ScOBr/MoTe2 bilayer by r²SCAN+rVV10 with HSE06 band edges -> electron barrier from the lower sheet into the upper 0.399 eV
MoxW1−xTe2 (x = 0.25)/HfNBr bilayer by r²SCAN+rVV10 with HSE06 band edges -> electron barrier from the lower sheet into the upper 0.481 eV